Computed values

Within PBEsol (partly with r2SCAN force constants) + T-matrix and Boltzmann transport, H_N in β-silicon nitride (H_N on the 2c site (3-fold axis), q = -2, relaxed to H_i beside V_N, phonon–carrier scattering neglected, 1e20 cm^-3) (remark: the same calculation in r2SCAN missed its lab check on dopants that give free carriers; the defect's scattering is probably a little low; this method makes the pure crystal's conductivity far too high; rough, as an atom is too loosely held to be harmonic) is found to have a phonon thermal conductivity normal to the c-axis at 300 K of 59.9 W/m·K and a lattice thermal conductivity along the c axis at 300 K of 114 W/m·K.
Within r2SCAN on r2SCAN+rVV10 geometries, the reaction Si-O + CH3OH → Si-OCH3 + H-O of one molecule with one Si-O bond in low-k organosilicate glass (SiCOH) with a 1:3 CH3:Si ratio (Si₃₀C₁₀O₅₅H₃₀ supercell) (local geometry of one site selected for a low transition state: Si–O 1.63 Å, Si–O–Si 126°, 4 O nearest neighbours at the attacked Si, 2 Si at the leaving O) (remark: barely checked against measurements; the glass is a bond-switching model; probably about 0.2 eV too low, to judge by coupled cluster on molecules) is found to have a transition state energy E_TS (referenced to the free gas and pristine glass) of 0.57 eV and an activation energy relative to the molecule's lowest-energy state next to the bond of 0.90 eV.
Zn_In-V_In in bixbyite indium oxide (space group Ia3̄, #206) (In sites with 6 O ligands, mean bond length 2.18 Å, and 6 O ligands, mean bond length 2.19 Å, net spin moment 4 μB when the charge is +2 and 3 μB when it is +1) was studied in r2SCAN meta-GGA (remark: the same atoms are lower as another defect; the spin is unsure; one charge would lose its carrier to a band; the host also self-traps holes; such energies were too low in their lab check), where its Franck-Condon photoionization energy for hole release from charge +2 equals 0.19 eV.
One triplet O2 molecule in amorphous HfO2 (at one cell's lowest site, centred 2.48 Å from the nearest atom of the undisturbed glass, closest contact O to Hf 2.45 Å) was studied in PBE0-D3(BJ) on r2SCAN+rVV10 geometries (remark: not checked against measurements; a learned potential made the glass; the search can miss sites where the gas takes an electron or reacts), where its solution energy (relative to the free gas, negative if bound) equals 0.67 eV.
Within HSE06 on r2SCAN+rVV10 geometries, rock salt AlN with Zn on 12.5% of the cation sites and W on 4.17% of the cation sites (stress-free, one quasi-random Al40Zn6W2N48 cell) (remark: not checked against measurements) is found to have a VBO vs. wurtzite phase, anion-site alignment of -0.13 eV and a ΔCBM vs. wurtzite, anion alignment of -0.14 eV.
acid hydrolysis of the Ge–O bond in the GeO cluster model Ge(OH)-OGeOH by aqueous H₃O⁺ (+3 explicit H2O, 1 M etchant, associative route, 2nd alternative to the lowest route found) was studied in ωB97M-V/SMD//B3LYP-D4 (remark: this method missed its lab check), where its Δ‡G at 25 °C (greatest increase from the reactants or any preceding local minimum) equals 29.5 kJ/mol.
Zn/Ti co-substituted AlN in the layered hexagonal phase, kept flat, with cation-site fractions of 8.33% and 8.33%, respectively (wz (0001) in-plane lattice, ε_∥ = +2%, 1 SQS, Al₄₀Zn₄Ti₄N₄₈) was studied in DFT-LDA (remark: not checked against measurements), where its lattice constant a equals 3.182 Å and its c-axis lattice constant equals 4.315 Å.
An O atom (neighbours In at 2.07 Å (which has 5 O), In at 2.10 Å (6 O), In at 2.20 Å (6 O)) in amorphous In-Zn mixed oxide with a molar In-to-Zn ratio of 5:1 (defect-free, quenched sample 2, rearranged to a lower-energy structure, broadened by 1 eV, energy axis aligned to the experimental ZnO peak) was studied in r2SCAN with a full core hole (remark: not checked against measurements; a learned potential made the glass), where its O K-edge XAS peak cross-section (1st of 4 peaks) equals 0.88 Mb, its σ_peak (O K-edge, 2nd of 4 peaks) equals 0.75 Mb, its O K-edge absorption cross section at the 3rd of 4 peaks equals 0.81 Mb and its O K-edge absorption cross section at the 4th of 4 peaks equals 0.44 Mb.
Within RPBE//r2SCAN+rVV10, the reaction O-Zr(NEtMe)3* + NH2 → O-Zr(NEtMe)2(NMeCHMe)* + NH3 (hydrogen abstraction by a radical; following O-H* + Zr(NEtMe)4 → O-Zr(NEtMe)3* + HNEtMe; the grafted Zr is bonded to one O and one OH of the surface) on (101)-oriented alpha-cristobalite SiO₂ with a silanol number of 4.9 OH/nm2 (all single silanols) (calculated in a cell of 1.63 square nanometers) (remark: not checked against measurements; no other adsorption site was searched) is found to have a ΔE_ads of the pre-reaction complex (negative when bound) of -0.13 eV.
SiH₄* → SiH₃* + H* on Ru(101̄5) precovered with 5.9 Si/nm² (1.35 nm² of surface per periodic cell) was studied in harmonic transition-state theory on r2SCAN+rVV10//rev-vdW-DF2 (remark: the same calculation in rev-vdW-DF2 missed its lab check on clean surfaces' barriers; it may split as it lands; no saddle was found on the path), where its 200 °C forward rate constant, log10(k/s⁻¹) equals 12.6, its 300 °C forward rate constant, log10(k/s⁻¹) equals 12.7 and its 400 °C forward rate constant, log10(k/s⁻¹) equals 12.8.
SiHF(SiH₃)₂ + HOCl → HCl + SiHF(SiH₃)(OSiH₃) (in water) (1 molar in pure water, molecules treated as undissociated, explicit solvent omitted) was studied in DLPNO-CCSD(T)/CBS//B3LYP-D4 plus ωB97M-V/SMD solvation (remark: checked against only a few measurements), where its ΔG of reaction (25 °C) equals -446.7 kJ/mol.
the product complex of the gas-phase ligand exchange HfH2(CH3O)2 + SiH4 → HfH3(CH3O) + SiH3OCH3 (singlet) was studied in ωB97X-D3(BJ), where its Si-O internuclear distance for the bond formed in going from reactants to products equals 1.71 Å and its Mayer bond order of the new Si–O bond made by the reaction equals 0.84.